Simulation summary

formula, symmetry, case, functional, volume [Å³/atom]
In2CO, P4/mmm, under biaxial strain of +2% in the (001) plane, MACE-MPA-0 (machine-learned potential), 14.0